Calculated properties

## Cs₉K₃Mn₂W₄O₂₄ (space group P1)
r²SCAN+U results
remark: the magnetic order is undecided
highest magnetic moment on any atom: 0.83 μ_B
μ_0M_s: 0.03 T
energy of the lowest non-ferromagnetic order relative to the ferromagnetic state: 0.0 meV per magnetic atom

## SrLaNiSn (space group Pnma)
r²SCAN results
remark: the magnetic order is undecided
highest magnetic moment on any atom: 0.04 μ_B
μ_0M_s: 0.04 T
Fermi-level spin polarization magnitude: 6 %

## Ag₄GaTa₃O₁₂ (space group P2₁/m)
r²SCAN results
highest magnetic moment on any atom: 0.40 μ_B
μ_0M_s: 0.10 T
Fermi-level spin polarization magnitude: 100 %
energy of the lowest non-ferromagnetic order relative to the ferromagnetic state: 5 meV per magnetic atom

## spinel Ni₂GeO₄
r²SCAN+U+rVV10 results
highest magnetic moment on any atom: 1.70 μ_B
μ_0M_s: 0.00 T
energy of the lowest non-ferromagnetic order relative to the ferromagnetic state: -3 meV per magnetic atom
measured: ordered moment = 2.2 μB (cubic, for Ni, 4.2 K)

## KBa7Sr7Gd(O2)16 (space group P1)
r²SCAN results
remark: the magnetic order is undecided
highest magnetic moment on any atom: 6.87 μ_B

## Ti₂Au₂Zn (space group I4/mmm)
r²SCAN results
highest magnetic moment on any atom: 0.51 μ_B
μ_0M_s: 0.00 T
Fermi-level spin polarization magnitude: 0.00 %
energy of the lowest non-ferromagnetic order relative to the ferromagnetic state: -7 meV per magnetic atom

## CsNb₃O₇ (space group Pnma)
r²SCAN results
remark: the magnetic order is undecided
highest magnetic moment on any atom: 0.32 μ_B
μ_0M_s: 0.13 T
energy of the lowest non-ferromagnetic order relative to the ferromagnetic state: 0.0 meV per magnetic atom

## CuBe₄O₅ (space group P4₂/mmc)
r²SCAN+U results
highest magnetic moment on any atom: 0.66 μ_B
μ_0M_s: 0.00 T
energy of the lowest non-ferromagnetic order relative to the ferromagnetic state: -3 meV per magnetic atom

## Ruddlesden-Popper BaLa₂Fe₂O₇
r²SCAN+U results
highest magnetic moment on any atom: 3.88 μ_B
μ_0M_s: 0.00 T
energy of the lowest non-ferromagnetic order relative to the ferromagnetic state: -269 meV per magnetic atom

## Mg₂₄OsMo₇N₃₂ (space group Cm)
r²SCANh results
remark: the magnetic order is undecided
highest magnetic moment on any atom: 0.73 μ_B
μ_0M_s: 0.03 T

## CsHf₁₀CoZn₃Bi₄ (space group P4mm)
r²SCAN results
highest magnetic moment on any atom: 1.68 μ_B
μ_0M_s: 0.00 T
Fermi-level spin polarization magnitude: 0.00 %
energy of the lowest non-ferromagnetic order relative to the ferromagnetic state: -4 meV per magnetic atom

## La₂Co (space group I4/mcm)
r²SCAN results
highest magnetic moment on any atom: 1.44 μ_B
μ_0M_s: 0.00 T
Fermi-level spin polarization magnitude: 0.00 %
energy of the lowest non-ferromagnetic order relative to the ferromagnetic state: -90 meV per magnetic atom

## BaTaReO₃(PO₄)₂ (space group R3)
r²SCAN results
remark: the magnetic order is undecided
highest magnetic moment on any atom: 0.80 μ_B
μ_0M_s: 0.10 T
Fermi-level spin polarization magnitude: 100 %
energy of the lowest non-ferromagnetic order relative to the ferromagnetic state: 0.0 meV per magnetic atom

## Ti₃O₅ (space group C2/m)
r²SCAN+U results
highest magnetic moment on any atom: 0.59 μ_B
μ_0M_s: 0.00 T
energy of the lowest non-ferromagnetic order relative to the ferromagnetic state: -65 meV per magnetic atom

## Ba₇CuNb₁₆O₄₈ (space group Pm)
r²SCANh results
remark: the magnetic order is undecided
highest magnetic moment on any atom: 0.73 μ_B
μ_0M_s: 0.01 T

## BaIr₃O₆ (space group Cmcm)
r²SCAN results
remark: the magnetic order is undecided
highest magnetic moment on any atom: 0.16 μ_B
μ_0M_s: 0.00 T
Fermi-level spin polarization magnitude: 0.00 %
energy of the lowest non-ferromagnetic order relative to the ferromagnetic state: 0.0 meV per magnetic atom

## Co7AuAs16O48 (space group P1)
r²SCAN+U results
highest magnetic moment on any atom: 2.67 μ_B
μ_0M_s: 0.06 T
energy of the lowest non-ferromagnetic order relative to the ferromagnetic state: -6 meV per magnetic atom

## LaUSe₂ (space group R3̄m)
r²SCAN results
remark: the magnetic order is undecided
highest magnetic moment on any atom: 2.72 μ_B
μ_0M_s: 0.34 T
Fermi-level spin polarization magnitude: 19 %
energy of the lowest non-ferromagnetic order relative to the ferromagnetic state: 0.0 meV per magnetic atom

## Zr₆Sn₁₆TaTcO₄₈ (space group P3̄1m)
r²SCAN results
highest magnetic moment on any atom: 1.30 μ_B
μ_0M_s: 0.00 T
energy of the lowest non-ferromagnetic order relative to the ferromagnetic state: -7.1 meV per magnetic atom

## Ni₂CrCl₆ (space group C2/m)
r²SCAN+U+rVV10 results
highest magnetic moment on any atom: 3.46 μ_B
μ_0M_s: 0.00 T
energy of the lowest non-ferromagnetic order relative to the ferromagnetic state: -7 meV per magnetic atom

## Mn₂TaGa (space group Fm3̄m)
r²SCAN results
highest magnetic moment on any atom: 3.15 μ_B
μ_0M_s: 1.01 T
Fermi-level spin polarization magnitude: 5 %
energy of the lowest non-ferromagnetic order relative to the ferromagnetic state: 94 meV per magnetic atom

## FeCo₂B₃ (space group Pnma)
r²SCAN results
remark: the magnetic order is undecided
highest magnetic moment on any atom: 1.56 μ_B
μ_0M_s: 0.31 T
Fermi-level spin polarization magnitude: 47 %
energy of the lowest non-ferromagnetic order relative to the ferromagnetic state: 2 meV per magnetic atom

## BaThCuZnSi₂ (space group P3m1)
r²SCAN results
remark: the magnetic order is undecided
highest magnetic moment on any atom: 0.03 μ_B
μ_0M_s: 0.02 T
Fermi-level spin polarization magnitude: 20 %

## rhombohedral Cr₂S₃ (space group R3̄)
r²SCAN results
remark: the magnetic order is undecided
highest magnetic moment on any atom: 2.65 μ_B
μ_0M_s: 0.00 T
energy of the lowest non-ferromagnetic order relative to the ferromagnetic state: -18.7 meV per magnetic atom
measured: ordered moment = 1.82 μB (β, for Cr, 4.2 K, Cr III site)